Calculated properties

Compound & Case & Theory & Remark & C_Q(⁶⁷Zn) [MHz] \\
\hline
amorphous InGaZnO4 of low density (5.53 g/cm³) & Zn atom (bonded to 4 O; 3.68 Å from the defect) at interstitial H (charge +1; as a hydroxyl; nearest metals In at 2.5 Å, Zn at 2.6 Å, Zn at 2.8 Å, Ga at 2.9 Å and Zn at 3.2 Å) & HSE06 on r2SCAN geometries & such values missed their lab check; a learned potential made the glass & -27.7 \\